Formula; Space group; Functional; Remark; net magnetic moment μ [μ_B/atom]
ErPbH; P-6m2; r2SCAN+rVV10; 4f moments left out; 0.0